With GGA-PBEsol, we obtain for W3Cu2 (space group I4/mmm, no. 139) a formation energy from the elements of 0.3 eV/atom. Calculations on Ir2Si (space group Fm-3m) with MACE-MPA-0 (machine-learned potential) yield a formation energy from the elements of -0.5 eV/atom. Calculations on Cd5MgS4Se2 (space group P-3m1) with PET-OMAD-S (machine-learned potential) yield a formation energy from the elements of -0.7 eV/atom. Calculations on V6Mn4CoPd (space group I4/mmm, no. 139) with optB88-vdW (remark: doubtful: it includes the strain energy of another functional's geometry) yield a formation energy from the elements of -0.1 eV/atom. Calculations on CaScCu2Al2 (space group P-3m1, no. 164) with LAK yield a formation energy from the elements of -0.3 eV/atom. Calculations on GeTi2SiSb2 (space group P-4m2) with r²SCAN yield a formation energy from the elements of -0.5 eV/atom. Calculations on PbSi3Ge4 (space group Pm, no. 6) with HSE yield a formation energy from the elements of 0.1 eV/atom. Calculations on Nb4CuAl (space group I422, no. 97) with SevenNet-0 (machine-learned potential) yield a formation energy from the elements of -0.1 eV/atom. Calculations on β-V2O5 (space group P21/m) with SCAN+rVV10 yield a formation energy from the elements of -2.5 eV/atom. Experiment gives V2O5 (Pmmn) a formation enthalpy of -373 kcal/mol (298 K). With SCAN, we obtain for BaCuSi2 (space group R-3m) (remark: doubtful: it includes the strain energy of another functional's geometry) a formation energy from the elements of -0.3 eV/atom. Calculations on Pd2PtTe3Se3 (space group R3, no. 146) with rev-vdW-DF2 yield a formation energy from the elements of -0.3 eV/atom. Calculations on TaZrWSi6 (space group Fmm2, no. 42) with r²SCAN yield a formation energy from the elements of -0.3 eV/atom. With MACE-MPA-0 (machine-learned potential), we obtain for TiMnRhPb (space group F-43m) a formation energy from the elements of -0.1 eV/atom. Calculations on ZrAgCu (space group I4mm) with BEEF-vdW yield a formation energy from the elements of 0.0 eV/atom. Calculations on CaScAg2Pb2 (space group P-3m1) with r²SCAN yield a formation energy from the elements of -0.4 eV/atom. Calculations on Ti7Ge (space group Pm-3, no. 200) with r²SCAN+SOC yield a formation energy from the elements of -0.2 eV/atom. With GGA-PBEsol, we obtain for LaAuOSe (space group P4/nmm) a formation energy from the elements of -1.9 eV/atom. Calculations on Sc3Rh3Fe2CoCd3 (space group Imm2, no. 44) with HSE (remark: doubtful: it relaxed to a cell whose proportions differ from the given one's by over 8%) yield a formation energy from the elements of -0.4 eV/atom. With MS-B86bl, we obtain for TiMo2Se6 (space group P3m1, no. 156) (remark: doubtful: it includes the strain energy of another functional's geometry) a formation energy from the elements of -0.7 eV/atom. Calculations on ullmannite-type IrBiSe with GGA-PBEsol yield a formation energy from the elements of -0.3 eV/atom. Calculations on CuAlSnTe4 (space group I-4, no. 82) with BLYP (remark: doubtful: it includes the strain energy of another functional's geometry) yield a formation energy from the elements of -0.3 eV/atom. With PET-OMAD-S (machine-learned potential), we obtain for LaPd2Au (space group R-3m, no. 166) a formation energy from the elements of -0.6 eV/atom. Calculations on K3In2Br5 (space group I4/mmm, no. 139) with mBEEF yield a formation energy from the elements of -1.5 eV/atom. Calculations on EuNiZnAl2 (space group I4mm, no. 107) with GGA-PBEsol yield a formation energy from the elements of -0.4 eV/atom.